(110)-oriented Hg2ORb4 surface [C2/m], 4.1 Å thick
functional: DFT (PBEsol)
DOS near E_F (about ±0.2 eV): 0.638 states/eV per atom

AgRh2Si [P4/mmm]
functional: r2SCAN meta-GGA
DOS near E_F (about ±0.2 eV): 0.443 states/eV per atom
⟨v_F⟩: 5.446 10⁵ m/s

(11-20)-oriented CuGePSe surface [R3m], 17.3 Å thick
functional: DFT (PBEsol)
DOS near E_F (about ±0.2 eV): 0.193 states/eV per atom

(111)-oriented Al2CTi6 surface [Fm-3m], 18.9 Å thick
functional: BEEF-vdW
DOS near E_F (about ±0.2 eV): 1.291 states/eV per atom
electron spin polarization in an energy window around E_F: -4.45 %
largest local spin magnetic moment μ_spin: 0.490 μ_B

AuMg3Pd2Sc3, (10-10) thin film, ca. 12 Å thick, in the ordered crystal's own setting, outermost Mg sites occupied by Cd
functional: vdW-DF-cx
DOS near E_F (about ±0.2 eV): 0.905 states/eV per atom

Ni2P3V4, (010) thin film, ~10 Å slab cut parallel to the {10-10} planes of the hexagonal parent structure
functional: DFT (PBEsol)
DOS near E_F (about ±0.2 eV): 0.902 states/eV per atom

(110)-oriented IrMgSc2 surface [P4/mmm], 17.6 Å thick
functional: rev-vdW-DF2
remark: doubtful
DOS near E_F (about ±0.2 eV): 0.675 states/eV per atom

(100)-oriented BaCo2Ge2 surface [I4/mmm], 9.9 Å thick
functional: HSE06 hybrid DFT
DOS near E_F (about ±0.2 eV): 0.477 states/eV per atom

(100)-oriented AuSn surface [Pnma], 4.3 Å thick
functional: TM
DOS near E_F (about ±0.2 eV): 0.506 states/eV per atom

(10-10)-oriented beta-diniobium carbide surface [P-31m], 20.2 Å thick
functional: vdW-DF3-opt1
DOS near E_F (about ±0.2 eV): 0.537 states/eV per atom

(10-10)-oriented Al6La2Pd surface [P-3m1], 10.5 Å thick
functional: HSE06 hybrid DFT
DOS near E_F (about ±0.2 eV): 0.348 states/eV per atom

Fe2Sb3 [R-3c], (10-11) surface, 7.8 Å film
functional: DFT (PBEsol)
DOS near E_F (about ±0.2 eV): 0.947 states/eV per atom
electron spin polarization in an energy window around E_F: -32.75 %
largest local spin magnetic moment μ_spin: 2.236 μ_B

(110)-oriented IrMo surface [P4/mmm], 5.8 Å thick
functional: r2SCAN+SOC
DOS near E_F (about ±0.2 eV): 1.031 states/eV per atom

Co2AgCu [I4/mmm]
functional: HSE06 hybrid DFT
DOS near E_F (about ±0.2 eV): 0.266 states/eV per atom
electron spin polarization in an energy window around E_F: -18.29 %

(110)-oriented InMgPt surface [F-43m], 13.4 Å thick
functional: r2SCAN+SOC
DOS near E_F (about ±0.2 eV): 0.489 states/eV per atom

(111)-oriented CIn2Ni6 surface [Fm-3m], 8.6 Å thick
functional: DFT (PBEsol)
DOS near E_F (about ±0.2 eV): 0.558 states/eV per atom